Simulation summary

According to LAK on r2SCAN geometries, an O atom (bonded to 1 In and 2 Ga; 2.44 Å from the defect) at interstitial H (charge +1; as a hydroxyl; nearest metals Ga at 2.5 Å, Zn at 2.5 Å, In at 3.0 Å, Ga at 3.4 Å and In at 3.4 Å) in amorphous indium gallium zinc oxide with an atomic ratio of In:Ga:Zn = 1:4:1 (remark: such values missed their lab check; a learned potential made the glass) has a quadrupole coupling C_Q of ¹⁷O of 4.79 MHz.
According to r²SCAN, w-AlN with 18.8% Hf and 6.25% compensating vacancies on the cation sublattice (no applied stress, one SQS realization with cell contents Al$_{36}$Hf$_9$N$_{48}$) (remark: the same calculation in r2SCAN+rVV10 missed its lab check) has an optical permittivity perpendicular to c of 4.76 and an optical permittivity along c of 5.02.
According to LAK on r2SCAN geometries, an O atom (bonded to 1 In and 2 Ga; 2.78 Å from the defect) at an O vacancy holding one H (charge -1; as H on metal; the missing O was bonded to 1 Ga and 2 Zn; nearest metals Ga at 1.8 Å, Zn at 2.0 Å, Zn at 2.7 Å, Ga at 3.0 Å and Ga at 3.3 Å) in amorphous InGaZnO$_4$ generated with a cooling rate of 3 K/ps (remark: such values missed their lab check; a learned potential made the glass; metals trap two of the electrons, and in HSE06 such forms are almost never as stable as charge +1; includes a lasting rearrangement of the glass) has a quadrupole coupling C_Q of ¹⁷O of 4.31 MHz.
At the LAK + Landauer transport level, the fcc Cu(111) / 4 atomic planes of bcc Ta(110) / hcp Ru(0001) junction (layers given from bottom to top, coincidence supercell of 25:18:22 surface cells, strain ≤ 1.4%, close-packed directions rotated by 10° then 5° from one crystal to the next) (remark: the same calculation in r2SCAN missed its lab check on sharp joins of pure metals; an idealized interface) shows a specific resistance of 2.05 fΩ m², a mean electron reflection probability (incident from the lower Cu) of 67.8 %, a mean electron reflection probability (incident from the upper Ru) of 78.9 % and a Landauer conductance per area of 0.3583 ×10¹⁵ S/m².
According to r²SCAN, an O atom (bonded to 2 In, 1 Ga and 1 Zn; 3.46 Å from the defect) at an O vacancy holding one H (charge +1; as H on metal; the missing O was bonded to 3 In and 1 Zn; nearest metals In at 1.9 Å, In at 2.2 Å, In at 2.3 Å, Ga at 3.5 Å and Zn at 3.5 Å) in amorphous In-Ga-Zn oxide (In:Ga:Zn = 2:1:1) (remark: such values missed their lab check; a learned potential made the glass; includes a lasting rearrangement of the glass) has a quadrupole coupling C_Q of ¹⁷O of 1.45 MHz and a field-gradient asymmetry η of 0.72.
At the CCSD(T)//PBE0-D3(BJ) level, the gas-phase reaction GaCl2(O2CH) → GaHCl2 + CO2 (remark: not checked against measurements) shows a reaction enthalpy at 298 K of 78.4 kJ/mol.
According to RPA+rSE@PBEsol//r2SCAN+rVV10, HfCl$_4$ on fluorinated cubic bixbyite Y$_2$O$_3$(111) with F_br at 3.1 nm⁻² (non-dissociative adsorption, θ = 0.52 nm⁻²) (remark: not checked against measurements; partly dissociated, with a bond stretched by over 18%) has an adsorption energy (negative if bound) of -3.25 eV.
According to HISS, a gold substitutional on hafnium in monoclinic HfO$_2$ in P2$_1$/c, #14 (N↑ − N↓ equivalent to 0 μB at q = -3 and 1 μB at q = -4) (remark: it has rearranged away from the named sites; one charge is never the lowest (negative U); this method missed its lab check) has a transition level above valence band (-3/-4) of 6.28 eV and a transition level below conduction band (-3/-4) of 0.30 eV.
According to RPBE ΔSCF on r2SCAN+rVV10 geometries, a C atom (bonded to 3 H and N; one of 6 alike) of intact adsorbed SiH(NMe2)3 on 0.25 ML O(hcp)/Ru(0001)-(2×2) (0.99 nm⁻² coverage) (remark: not checked against measurements; at best metastable, as a reacted form is lower; the hole is probably overscreened in this small cell) has a core-level C 1s binding-energy shift (relative to C bonded to 3 H and N in gaseous SiH(NMe2)3, after adding the adsorbate-free surface's work function) of 0.20 eV.
According to LDA, substoichiometric polar Pca2_1 HfO$_2$ with uncompensated oxygen vacancies occupying 3.12% of the O sublattice ((111) film at -2% biaxial strain, Hf32O62 cell, uniform polarization reversal with oxygen crossing the cation planes, through Pbcm) (remark: not checked against measurements) has a switching barrier of 124.2 meV per formula unit, an energy of the reversed state relative to the start, with the dopants left in place of 0.0 meV per formula unit and a spontaneous polarization (half the charge switched along c) of 63.9 μC/cm².
At the CCSD(T)//ωB97X-D3(BJ) level, electron-impact cracking of RuCl3(NH2) gas to RuCl3⁺ + NH2 + 2e⁻ (remark: not checked against measurements; some of this molecule's thresholds have a large triples correction) shows a thermochemical threshold energy at 0 K of 12.05 eV.
At the optB88-vdW//rev-vdW-DF2 level, CH$_3$* → CH$_2$* + H* on Hf/N-terminated HfN(100) (remark: not checked against measurements; the program warned about an electronic state) shows a reaction energy (each species adsorbed separately) of 0.63 eV.
According to r2SCAN ΔSCF on r2SCAN+rVV10 geometries, a surface Mo atom (bonded to H and 10 Mo, and to C and Al of the adsorbate; 0.1 Å above the adsorbate-free surface's top heavy atom; one of 3 alike) beside intact adsorbed AlEt3 on pristine molybdenum (110) substrate (0.89 nm⁻² coverage) (remark: its lab check passed, but had no case like this; at best metastable, as a reacted form is lower) has a core-level Mo 3d5/2 binding energy (from the Fermi level, calibrated to one measured line) of 227.78 eV, a core-level Mo 3d5/2 binding-energy shift (relative to the substrate's own line) of -0.11 eV, an initial-state part of the Mo 3d5/2 shift (relative to the substrate's own line) of 0.00 eV and a final-state (screening) part of the Mo 3d5/2 shift (relative to the substrate's own line) of -0.11 eV.
According to r²SCAN, a copper substitutional on zirconium in m-ZrO$_2$ (ground-state configuration in each charge state) (remark: not checked against measurements) has a relaxation volume (charge -2, Fermi level at the valence band top) of 2.2 Å³ and a relaxation volume (charge -2, Fermi level at the conduction band bottom) of 2.0 Å³.
At the r²SCAN level, Sb3 Se1 Zr5 in P6$_3$/mcm, #193 (crystal structure from r2SCAN) shows a ballistic conductance per area (across the (0001) plane) of 0.456 ×10¹⁵ S/m², a ballistic conductance per area (across the (10-10) plane) of 0.314 ×10¹⁵ S/m², a ballistic conductance per area (across the (11-20) plane) of 0.316 ×10¹⁵ S/m² and a ballistic conductance per area (across the (10-11) plane) of 0.419 ×10¹⁵ S/m².
At the RPBE on rescaled r2SCAN geometries level, an extra C atom in amorphous Ta36Si14N50 (in one cell, at the highest saddle of the easiest endless path, with nearby atoms N 1.42, Si 1.83, Ta 2.10, Ta 2.11, Ta 2.26 Å away, without zero-point energy) (remark: not checked against measurements; for H in metallic glasses such barriers are mostly above the measured ones; a learned potential made the glass) shows an activation energy of permeation (per atom, from diamond) of 2.76 eV.
At the r²SCAN level, a tungsten substitutional on dysprosium in bixbyite Dy$_2$O$_3$ (site 8a, first coordination shell 6 × O, average site–O distance 2.28 Å) shows a distance from the W atom to its nearest neighbour, O (charge +3) of 1.95 Å, a displacement of the W atom from the lattice site (charge +3) of 0.00 Å, a distance from the W atom to its nearest neighbour, O (charge +1) of 2.08 Å, a displacement of the W atom from the lattice site (charge +1) of 0.00 Å, a distance from the W atom to its nearest neighbour, O (charge -1) of 2.18 Å and a displacement of the W atom from the lattice site (charge -1) of 0.24 Å.
According to r2SCAN + transition-state theory, oxygen vacancy in amorphous In–Ga–Zn–O (In:Ga:Zn = 1:1:2) (N = 162 atoms, sample 1) (remark: a learned potential made the glass; not checked against measurements; corrected for the glass's own relaxation) has a log10 of the defect's diffusivity in cm²/s (at 100 °C, Fermi level at the conduction band minimum, with trapping at charge 0) of -19.2, a log10 of the defect's diffusivity in cm²/s (at 200 °C, Fermi level at the conduction band minimum, with trapping at charge 0) of -15.7, a log10 of the defect's diffusivity in cm²/s (at 300 °C, Fermi level at the conduction band minimum, with trapping at charge 0) of -13.4 and a log10 of the defect's diffusivity in cm²/s (at 400 °C, Fermi level at the conduction band minimum, with trapping at charge 0) of -11.9.
According to CCSD(T)//ωB97X-D3(BJ), the gas-phase dissociative ionization e⁻ + LuMe → Lu⁺ + CH3 + 2 e⁻ (remark: not checked against measurements) has a thermochemical threshold energy at 0 K of 8.36 eV.
According to optB88-vdW on rev-vdW-DF2 geometries, an ordered monolayer of the thiol C11H24S (R-SH → RS* + ½ H2, R = undecyl) on pristine (110) facet of W (remark: this kind of calculation missed its lab check) has a packing density with the lowest energy per molecule (out of 3.54, 4.04 and 4.72) of 3.54 molecules/nm².
At the transition-state theory on rev-vdW-DF2//r2SCAN+rVV10 level, 1,3-diisopropylimidazol-2-ylidene adsorbed on amorphous Si3N4 with 4.3 NH2 and 4.3 NH per nm² (2.33 nm² cell) (remark: not checked against measurements; one patch of a glass that a learned potential made; the slab has a lower form) shows a Arrhenius activation energy of molecular desorption (250 °C) of 0.92 eV, a log10 of the rate constant of molecular desorption in s⁻¹ (150 °C) of 6.5, a log10 of the rate constant of molecular desorption in s⁻¹ (250 °C) of 8.7, a log10 of the rate constant of molecular desorption in s⁻¹ (350 °C) of 10.1 and a log10 of the rate constant of molecular desorption in s⁻¹ (450 °C) of 11.1.
According to r2SCAN+rVV10//rev-vdW-DF2, the reaction Al(N(CH3)3)* → Al* + N(CH3)3* on Al-terminated θ-CuAl2(001) (remark: the same calculation in rev-vdW-DF2 missed its lab check) has an activation barrier from the adsorbed reactant of 0.54 eV.
At the transition-state theory on ωB97M-V//r2SCAN+rVV10 level, tricarbonyl(trimethylenemethane)ruthenium adsorbed on a full inhibitor layer of butyl(dimethylamino)dimethylsilane (bound by SiMe2(nBu)(NMe2) + H* → SiC6H15* + C2H7N; 0.7 per nm²) on model SiOCH: methylated a-SiO$_2$, 2.8 Si-CH$_3$ nm⁻², 1.4 OH nm⁻² (1.45 nm² supercell, gas pressure 10 Pa) (remark: not checked against measurements; one patch of a glass that a learned potential made; the slab may have a lower form; with estimated vibrations) shows a log10 of the equilibrium fractional coverage by the intact molecule, ignoring reactions (250 °C) of -7.8.
According to HSE06, wurtzite AlN:Be (12.5% of cation sites) with compensating N vacancies (4.17% of N sites) (no applied stress, one SQS realization with cell contents Al$_{42}$Be$_6$N$_{46}$) (remark: the same calculation in r2SCAN+rVV10 missed its lab check) has an optical permittivity perpendicular to c of 4.09 and an optical permittivity along c of 4.26.
According to r2SCAN+rVV10, a free-standing (111) film of 2 cation layers cut from polar orthorhombic (Pca21) Hf0.5Zr0.5O2 (polar axis c, Hf and Zr in alternate planes, with 4 H2O taken up on each face per 45 Å² cell) (remark: not checked against measurements) has a mean bond length of OH bound to 2 cations (at the polarization's positive face) of 2.21 Å, a mean Bader charge of OH bound to 2 cations (at the polarization's positive face) of -0.71 e, a mean bond length of OH bound to 3 cations (at the polarization's positive face) of 2.30 Å, a mean Bader charge of OH bound to 3 cations (at the polarization's positive face) of -0.70 e, a mean bond length of H2O bound to 1 cation (at the polarization's positive face) of 2.39 Å and a mean Bader charge of H2O bound to 1 cation (at the polarization's positive face) of -0.02 e.
At the r2SCAN+rVV10 level, the reaction Si-CH3 + HCl → Si-Cl + CH4 of one molecule with one Si-CH3 bond in amorphous organosilicate dielectric (SiCOH) averaging 0.67 methyl groups per silicon atom (simulated as Si$_{27}$C$_{18}$O$_{45}$H$_{54}$) (attack on Si bonded to 3 O and 1 C, cleaving one typical 1.85 Å bond to C that carries 3 H and 1 Si, at 108°, 112° and 113° to that bond) (remark: this method missed its lab check on reaction energies; the glass is a bond-switching model) shows a reaction energy (from the free gas and the empty glass, with the by-product removed to the gas, negative if favourable) of -1.08 eV.
At the rev-vdW-DF2 level, Rh–ring bond cleavage in Rh(cyclo[CCHCHCHCH])(CO)$_2$* on Rh(111) to give adsorbed Rh(CO)$_2$ and adsorbed cyclo[CCHCHCHCH] (remark: this method puts whole depositions too far uphill; a ligand is bound by another atom than usual) shows a reaction energy (each species adsorbed separately) of 0.72 eV.
According to r²SCAN, an excess Al atom in non-crystalline Si$_4$O$_5$N$_2$ (in the 0 charge state, mean over the most stable site of each cell) (remark: a learned potential made the glass; charge or spin leaves the guest in some cells) has a Bader charge of Al of 2.05 e and a net spin moment of 1 μB.
According to HISS, an O vacancy close to the interface between SiO$_2$ and 4H-SiC(11$\bar{2}$0) (d = 3.0 Å from interface 2 into a-SiO$_2$, local coordination 2 × Si) (remark: one site in one model; the same calculation in HSE06 missed its lab check) has an effective correlation energy U (charge +1) of -1.26 eV.
According to r²SCAN, a Zn atom (bonded to 4 O at 1.89 to 2.06 Å) in amorphous indium gallium zinc oxide with an atomic ratio of In:Ga:Zn = 5:1:3 (pristine structure from quench run 3) (remark: such values missed their lab check; a learned potential made the glass) has a quadrupole coupling C_Q of ⁶⁷Zn of 23.5 MHz and a field-gradient asymmetry η of 0.48.
According to r2SCAN+rVV10, Co(0001) with adsorbed Si$_2$Cl$_6$ and no other surface species or termination layer (non-dissociative adsorption, θ = 1.19 nm⁻²) (remark: this method missed its lab check; at best metastable, as a reacted form is lower in r2SCAN+rVV10) has an adsorption energy (negative if bound) of -0.71 eV.
According to HSE06 + Boltzmann transport with a constant mean free path, Ga5 Ta6 in P6$_3$/mmc, #194 (crystal structure from r2SCAN) (remark: the same calculation in r2SCAN missed its lab check) has an ordinary weak-field Hall coefficient at 295 K (negative if electron-like) (field along a) of 6.80 ×10⁻¹⁰ m³/C, an ordinary weak-field Hall coefficient at 295 K (negative if electron-like) (field along c) of 7.10 ×10⁻¹⁰ m³/C and an ordinary weak-field Hall coefficient at 295 K (negative if electron-like) (averaged over directions) of 6.90 ×10⁻¹⁰ m³/C.